Computed values

NbW2MoSi8 in Cmmm by DFT (PBEsol) → volume 13.6 Å3/atom
Sr3Mg2Cu2As4 in P-3m1, No. 164 by DFT (PBEsol) → volume 22.8 Å3/atom